Simulation summary

## Y8Si (space group P-1)
DFT (r2SCAN) results
atomic volume: 31.1 Å³ per atom

## InGaV2O6 (space group P-1)
r2SCAN+U results
ρ_calc: 5.50 g/cm³
energy above the lowest-energy combination of other phases: 63 meV/atom

## SrMo2O4 (space group P-1)
DFT (r2SCAN) results
atomic volume: 12.9 Å³ per atom

## InSnBSe5 (space group P-1)
r2SCAN+rVV10 results
atomic volume: 23.8 Å³ per atom

## Ru2Cu3 (space group Immm)
DFT (r2SCAN) results
ρ_calc: 10.33 g/cm³
energy above the lowest-energy combination of other phases: 316 meV/atom
E_coh per atom: 4.54 eV per atom
density of states at the Fermi energy: 0.77 per eV per atom

## Sc2TaC2 (space group P-3m1)
DFT (r2SCAN) results
ρ_calc: 6.79 g/cm³
energy above the lowest-energy combination of other phases: -56 meV/atom
E_coh per atom: 7.01 eV per atom
density of states at the Fermi energy: 0.29 per eV per atom

## ZnCoO2 (space group P3m1)
r2SCAN+U results
calculated direct band gap: 1.41 eV

## CaSeO4 (space group Cmce)
DD-r2SCANH with spin-orbit coupling results
calculated bandgap: 8.09 eV

## MgZnHfGeO6 (space group P21/c), without spin polarization
DFT (r2SCAN) results
formation energy from the elements: -2.55 eV per atom

## Sn2VO4 (space group P42/mbc)
r2SCAN+U+rVV10 results
calculated direct band gap: 0.80 eV

## SrZr3CS5 (space group C2/m)
DFT (r2SCAN) results
magnetic moment: 0.00 μB per atom

## ScAlZrSe5 (space group C2/m)
r2SCAN+rVV10 results
ρ_calc: 4.56 g/cm³
energy above the lowest-energy combination of other phases: 30 meV/atom
E_coh per atom: 4.92 eV per atom

## MgAl2GeO6 (space group P21/c)
DFT (r2SCAN) results
atomic volume: 10.0 Å³ per atom

## Pd2SeS (space group P42/m)
r2SCAN+rVV10 results
atomic volume: 18.4 Å³ per atom

## ScCo5Si2 (space group P4/mmm), double counting: fixed, bands: pbesol, kelvin: 600
PBEsol+DMFT at 600 K with a fixed double counting results
minimum of the magnetic-ion character at the VBM and at the CBM (DMFT, 0 if gapless or if the gap is set by a wide band): 0.00 %

## Ca3Ag4Au3 (space group I4/mmm)
DFT (r2SCAN) results
calculated bandgap: 0.00 eV